{"formula": "Rh(acac)3 on Rh(211) precovered with 10.1 × 10¹⁴ H atoms/cm²", "case": "1.78 nm² cell, acac: acetylacetonate", "xc": "rev-vdW-DF2", "shortest bond from adsorbate C to surface Rh [Å]": 2.15, "shortest bond from adsorbate O to surface Rh [Å]": 2.08, "longest C-C bond length within the adsorbate [Å]": 1.51, "longest Rh-O bond length within the adsorbate [Å]": 2.03, "longest C-O bond length within the adsorbate [Å]": 1.38}